Calculated properties

We ran DFT (PBEsol) on tetragonal TiNbRu₆ (#123) and found that its lowest zone-centre optic mode frequency (negative when imaginary) is 116.3 1/cm, its basal-plane ρ_e-ph at 300 K is 20.87 μΩ·cm, its ρ_c (phonon-limited, 300 K) is 24.65 μΩ·cm, its electron-phonon coupling parameter is 1.150 and its electronic MFP λ_e (T = 300 K) is 2.962 nm.
When orthorhombic BaMgSi (#62) is calculated with DFT-LDA, the formation energy from the elements is -0.4 eV per atom.
When orthorhombic NbNi₂Si₂ (#69) is calculated with r2SCAN meta-GGA, the N(E) within ~0.4 eV of E_F is 0.542 states/eV per atom.
We ran r2SCAN meta-GGA on monoclinic K₄H₄TeSSe₂ (#8) and found that its lowest zone-centre optic mode frequency (negative when imaginary) is 36.35 1/cm, its direction-averaged optical dielectric constant is 2.996 and its static refractive index n(0) averaged over directions is 1.731.
We ran MS0 on rhombohedral Ti₂Nb₂Ru (#166) and found that its N(E) within ~0.4 eV of E_F is 1.046 states/eV per atom.
When EuB2 (I4/mmm) is calculated with DFT (PBEsol) (remark: not the ground state), the stiffness matrix element C33 is 208.0 GPa, the stiffness matrix element C44 is -155.5 GPa and the largest atomic spin magnetic moment is 6.296 μ_B.
We ran HSE06 hybrid DFT on orthorhombic AgCd₂GaTe₄ (#31) and found that its volume is 33 Å^3/atom.
We ran r2SCAN meta-GGA on tetragonal TiRhAl₂ (#99) and found that its volume is 15 Å^3/atom.
When hexagonal ordered Si₀.₅Sn₀.₅ (#187) (under 3 GPa pressure) is calculated with PET-OMAD-S (machine-learned potential), the lowest zone-centre optic mode frequency (negative when imaginary) is 37.70 1/cm, the average lattice thermal conductivity at 300 K is 27.09 W m-1 K-1, the lattice contribution to the thermal conductivity normal to the c axis at 300 K is 28.91 W m-1 K-1, the κ_L,c(300 K) is 23.45 W m-1 K-1 and the average lattice thermal conductivity of the isotopically pure crystal at 300 K is 29.99 W m-1 K-1.
We ran PET-OMat-S (machine-learned potential) on monoclinic VRh (#10) and found that its lowest zone-centre optic mode frequency (negative when imaginary) is 112.0 1/cm.
We ran PET-OMat-S (machine-learned potential) on NbVPt8 (Cmmm) (remark: without LO-TO splitting) and found that its maximum zone-center phonon frequency (no LO-TO splitting) is 251 1/cm.
In experiments on ZnSe (F-43m) at ambient pressure, the longitudinal speed of sound is 4.27 km/s (298 K), the transverse speed of sound is 2.46 km/s and the Debye temperature is 271 K (calorimetric, extrapolated to 0 K). In experiments on ZnSe (sphalerite, F-43m) at ambient pressure, the Poisson's ratio is 0.28 (CVD material). We ran PET-OMAD-S (machine-learned potential) on wurtzite ZnSe (P63mc) (at 1 GPa) and found that its stiffness matrix element C44 is 24.04 GPa, its ν_VRH is 0.317, its longitudinal acoustic velocity (polycrystalline average) is 4.428 km/s, its transverse elastic wave velocity in the polycrystal is 2.293 km/s and its elastic-constant Debye temperature T_D is 272.6 K.
We ran PBEsol+DMFT on cubic RhNiP (#216) and found that its maximum long-time d-shell magnetic moment in the paramagnetic phase is 0.058 μ_B, its largest instantaneous d-shell magnetic moment is 1.201 μ_B and its mass enhancement m*/m is 1.188.
We ran HSE06 hybrid DFT on trigonal NiAuBi₂ (#164) and found that its calculated energy gap is 0.0 eV.
When Fe2Ni4MgHgN2 (I4/mmm) is calculated with DFT (PBEsol), the formation energy from the elements is -0.1 eV per atom.
We ran DFT (PBEsol) on cubic CdRhNiSn (#216) (remark: without LO-TO splitting) and found that its maximum zone-center phonon frequency (no LO-TO splitting) is 184 1/cm.